Simulation summary

Within DFT-r2SCAN, the (102) surface of Re<sub>4</sub>TaC<sub>5</sub> (Amm2) is found to have an E<sub>surf</sub> of 3.33 J m⁻².
The (111) surface of Pd<sub>3</sub>Se<sub>4</sub> (Fd-3m) was studied in DFT-r2SCAN, where its E<sub>surf</sub> equals 0.51 J m⁻².
Within r2SCAN+rVV10, the (120) surface of Mn3Te2Cl4 (Pnnm) (remark: may be polar) is found to have an E<sub>surf</sub> of 0.36 J m⁻².
The (0001) surface of YFe3 (R-3m) was studied in DFT-r2SCAN, where its E<sub>surf</sub> equals 1.62 J m⁻².